Computed values

Calculations on WHf$_{2}$S$_{5}$Te (P3m1, #156) with HSE06+D3(BJ) yield a calculated E$_{gap}$ of 0.00 eV.
Calculations on LaLuCu$_{2}$O$_{2}$Te$_{2}$ (P4mm, #99) with PBEsol+U yield an effective mass of electrons of 1.60 m_e.